Computed values

| Crystal | Space group | Case | Theory | Remark | Result |
|---|---|---|---|---|---|
| MgSiO$_3$ | C2/m | (100)-oriented surface, film thickness 6.3 Å | MACE-MPA-0 (machine-learned potential) | - | surface energy σ 0.19 J/m^2 |
| TiSi | Cmmm | magnesium-on-titanium substitution, 1 out of 16 | r²SCAN | - | energy of substitution 1.55 eV |
| LaCuOS | P4/nmm | antimony-on-sulfur substitution, 1 out of 8 | GGA-PBE | - | cell length a 4.022 angstrom; c 8.681 angstrom; average bond length at the dopant site (4 nearest neighbors) 2.584 angstrom; relative change in mean atomic volume 2.850 % |
| TiNiSi | P4/nmm | (001)-oriented surface, film thickness 12.4 Å | GGA-PBEsol | - | work function φ 3.25 eV |
| CoNi$_2$Si$_6$ | Immm | (110)-oriented surface, film thickness 12.3 Å | DFT-LDA | - | work function φ 5.01 eV |
| VNbO$_4$ | I$\bar{4}$m2 | (100)-oriented surface, film thickness 5.8 Å | GGA-PBEsol | - | computed band gap 0.00 eV |
| WMo$_2$ | P$\bar{3}$m1 | (11$\bar{2}$0)-oriented surface, film thickness 11.2 Å | PET-OMAD-S (machine-learned potential) | - | surface energy σ 3.17 J/m^2 |
| sulvanite-type Cu$_3$TaS$_4$ | - | cobalt-on-copper substitution, 1 out of 12 | AM05 | doubtful: it includes the strain energy of another functional's geometry | energy of substitution 0.64 eV |
| Li$_4$GeO$_4$ | Cmcm | antimony-on-germanium substitution, 1 out of 4 | HSE06@PBE | - | computed maximum bandgap in the neighbourhood of the Fermi energy 2.790 eV; computed HOMO-LUMO energy gap ΔE$_{HL}$ 1.415 eV; net spin magnetization integrated over the cell 1 Bohr magnetons; largest atomic spin magnetic moment 0.160 Bohr magnetons |
| NaHF2 | I4/mcm | neutral Na vacancy, 32-atom cell | r²SCAN | - | net spin magnetization integrated over the cell 1 Bohr magnetons; largest atomic spin magnetic moment 0.092 Bohr magnetons |
| HfW | Pm$\bar{3}$m | (110)-oriented surface, film thickness 9.3 Å | GGA-PBE | - | computed band gap 0.00 eV |
| ScLaBiAlO6 | R3 | - | DFT-LDA | - | formation energy -3.22 eV per atom |